Q: What does RPBE//rev-vdW-DF2 give for SiH3Cl adsorbed on W(110) (remark: the same calculation in rev-vdW-DF2 missed its lab check; some starts fell apart, so it may be short-lived)?
A: The energy of adsorption (negative = exothermic) is -2.07 eV and the ΔE_form with SiH4, HCl and H2 gases as the energy reference is -2.75 eV.

Q: What does r²SCAN+rVV10 give for SiCl4 adsorbed on an amorphous Al2O3 surface carrying 7.2 F per nm² (coverage 0.90 per nm², intact) (remark: not checked against measurements; one small patch, and a learned potential made the glass; the surface is metastable, as it has a lower form)?
A: The adsorption energy, defined as E(adsorbate/surface) − E(surface) − E(free adsorbate) is -0.61 eV.

Q: What does rev-vdW-DF2 give for SiF(CH3)3 adsorbed on the Pt (111) facet (remark: this method missed its lab check)?
A: The energy of adsorption (negative = exothermic) is -0.47 eV and the formation energy relative to CH4(g), SiH4(g), HF(g) and H2(g) is -1.18 eV.

Task: estimate the RPBE-D3//r²SCAN+rVV10 result for CO adsorbed on fluorinated bixbyite Y2O3(111), with 3.1 bridging F per nm² (coverage 0.52 per nm², intact) (remark: not checked against measurements).
Answer: adsorption energy, defined as E(adsorbate/surface) − E(surface) − E(free adsorbate) -0.35 eV

Task: estimate the r²SCAN+rVV10 result for Hf(NMe2)4 adsorbed on bare monoclinic HfO2(-111) (coverage 0.76 per nm², intact) (remark: not checked against measurements).
Answer: adsorption energy, defined as E(adsorbate/surface) − E(surface) − E(free adsorbate) -3.91 eV

Task: estimate the vdW-DF2 result for Hf(NEtMe)4 adsorbed on Ru(0001), with a quarter layer of O in hcp hollows (2×2) (coverage 0.57 per nm², intact) (remark: not checked against measurements).
Answer: adsorption energy, defined as E(adsorbate/surface) − E(surface) − E(free adsorbate) -1.37 eV

Task: estimate the rev-vdW-DF2//r²SCAN+rVV10 result for α-quartz SiO2(0001) with 9.7 F per nm² and adsorbed NH3 (coverage 0.70 per nm², intact) (remark: not checked against measurements).
Answer: adsorption energy, defined as E(adsorbate/surface) − E(surface) − E(free adsorbate) -0.60 eV

Q: What does r²SCAN+rVV10 give for Si(nPr)(OMe)3 adsorbed on Si(100)-(2×1), with one Cl on each dimer atom (coverage 0.42 per nm², intact) (remark: not checked against measurements)?
A: The adsorption energy, defined as E(adsorbate/surface) − E(surface) − E(free adsorbate) is -0.49 eV.